{"compound": "a free-standing (111) film of 5 cation layers cut from cubic P-43m HfO2", "system": "at +1.5% biaxial strain, bare, held to its symmetry", "method": "LDA on r²SCAN+rVV10 geometries", "remark": "not checked against measurements; keeps its phase only while its symmetry is held", "γ_surf (mean of both faces, relative to the equally strained crystal) [J/m^2]": 1.54, "excess energy over the strain-free bulk monoclinic polymorph (P21/c) [meV per cation]": 595.0, "vacuum level (VL) offset of the +P face with respect to the −P face [eV]": 0.05}
{"compound": "am-InGaZnO₄", "system": "O atom (neighbours Ga at 1.98 Å (which has 5 O), Zn at 2.01 Å (4 O), In at 2.11 Å (5 O), In at 2.53 Å (6 O); 2.36 Å from the defect) at interstitial H (charge 0; as H on metal; nearest metals Zn at 1.7 Å, Ga at 2.4 Å, In at 2.7 Å, Zn at 2.8 Å and Ga at 2.9 Å)", "method": "HSE06 on r²SCAN geometries", "remark": "a learned potential made the glass; the structure isn't a minimum in HSE06; this form is never the stable one in HSE06", "A_iso(¹⁷O) [MHz]": -62.0, "smallest-magnitude ¹⁷O A-tensor principal component [MHz]": -34.0, "principal ¹⁷O hyperfine coupling constant of intermediate magnitude [MHz]": -34.0, "oxygen-17 principal hyperfine parameter A of largest magnitude [MHz]": -117}
{"compound": "gas-phase dissociative electron attachment e⁻ + AlMe3(py) → AlMe2(py)⁻ + CH3", "system": "py: pyridine", "method": "B2GP-PLYP-D3(BJ)//ωB97X-D3(BJ)", "remark": "not checked against measurements; a ground state's spin is unsure", "thermodynamic energy threshold E_thr at 0 K [eV]": 2.83}
{"compound": "free-standing 2H-WS₂ monolayer with Cl replacing one S atom and a neighbouring S atom missing from the same plane", "method": "HSE06 hybrid DFT", "remark": "such sites, shapes and spins missed their lab check", "net spin magnetic moment (q = -1) [μ_B]": 0.0, "nearest-neighbour Cl–W distance in charge state -1 [Å]": 2.50, "Bader charge on Cl (q = -1) [e]": -0.58}
{"compound": "one Au atom on free-standing monolayer 1H-MoSe2 with two Se vacancies, one in each face and as close as they can be", "method": "rev-vdW-DF2 on r²SCAN+rVV10 geometries", "remark": "the same calculation in r2SCAN+rVV10 missed its lab check", "depth of the deepest binding site below the free-atom energy (positive if bound) [eV]": 2.74, "energy of the transition state for crossing the sheet, with the free atom as zero [eV]": -0.44, "most favorable site energy, adatom on the perfect sheet as reference [eV]": -1.80, "energy of the penetration transition state referenced to the adatom on the pristine sheet [eV]": 0.50}
{"compound": "anatase TiO₂ supercell of 8 formula units with 1 W substituting for Ti and 2 N for O", "system": "lowest in energy of the arrangements tried, relaxed to σ_ij = 0, Cm space group", "method": "r²SCAN+rVV10", "remark": "not checked against measurements", "average Ti bond length [Å]": 1.954, "shortest Ti–X bond (X = any bonded atom) [Å]": 1.845, "Ti effective coordination number": 5.9, "Δr_max(Ti) from the ideal site [Å]": 0.16, "average W bond length [Å]": 1.904, "shortest W–X bond (X = any bonded atom) [Å]": 1.775}
{"compound": "wurtzite AlN", "space_group": "P63mc", "system": "B on Al's site next to a vacancy of N, in its lowest form at each charge", "method": "HSE06 hybrid DFT", "remark": "not checked against measurements", "defect relaxation volume for q = 0 [Å3]": -8.7, "dE_f/dε for biaxial strain in the (001) plane, tension positive, q = 0 [meV/%]": 138, "minimum ∂E_form/∂ε over orientations, uniaxial tension along [100] with lateral relaxation, charge state 0 [meV/%]": 7, "maximum ∂E_form/∂ε over orientations, uniaxial tension along [100] with lateral relaxation, charge state 0 [meV/%]": 133}
{"compound": "AlCl* + H* → Al* + HCl* on the Rh(111) surface", "method": "RPBE//rev-vdW-DF2", "remark": "the top lies below the separated reactants or products", "energy barrier measured from the isolated adsorbed reactants [eV]": 2.30}
{"compound": "gaseous BeMe2", "system": "name: dimethylberyllium", "method": "ωB97M-V//ωB97X-D3(BJ)", "proportion of C 2p character in the vertically ionised molecular orbital [%]": 84, "proportion of C 2s character in the vertically ionised molecular orbital [%]": 6, "fraction of the vertically ionized orbital outside the occupied free-atom shells [%]": 7, "RMS radius of the vertically ionized orbital [Å]": 1.8}
{"compound": "gaseous Ga(tBu)Cl2", "method": "PBE0-D3(BJ)", "coordination bond length Ga-C, central atom to ligand [Å]": 1.971, "coordination bond length Ga-Cl, central atom to ligand [Å]": 2.137, "IAO atomic charge at the Ga centre [e]": 0.80, "QTAIM charge on the central Ga [e]": 1.44}
{"compound": "elementary step SiH₂Cl₂* + * → SiHCl₂* + H* on Ni(111)", "method": "harmonic transition-state theory on r²SCAN+rVV10//rev-vdW-DF2", "remark": "the same calculation in rev-vdW-DF2 missed its lab check on barriers; it probably has a faster way to split; no saddle, as the path falls straight to the products; a reactant or product has no intact minimum", "base-10 logarithm of the per-site reverse rate constant in s⁻¹ at 300 °C and unit coverages": 11.0}
{"compound": "Ge-O bond breaking by HF(aq) plus H₃O⁺(aq) in GeO₂ modeled as a GeCl₃-OGeH₃ cluster", "system": "explicit solvation by 3 extra waters, 1 molar etchant in preassociated form, associative channel", "method": "ωB97M-V/C-PCM//B3LYP-D4", "remark": "this method missed its lab check", "G(reactant complex) − G(separated reactants) at 25 °C [kJ/mol]": 50.5, "ΔG_TS1 referenced to the separate reactants (Ge–F bond making and H transfer, T = 25 °C) [kJ/mol]": 59.7, "ΔG of the first intermediate (adduct) vs. separated reactants at 25 °C [kJ/mol]": 52.2, "Gibbs energy ΔG of the 2nd intermediate (addition complex) relative to the infinitely separated reactants at 25 °C [kJ/mol]": 44.0, "relative Gibbs energy of TS3 at 25 °C (Ge-O bond formation and H transfer, separated reactants = 0) [kJ/mol]": 46.8, "ΔG(INT3, adduct) vs. separated reactants at 25 °C [kJ/mol]": 39.8}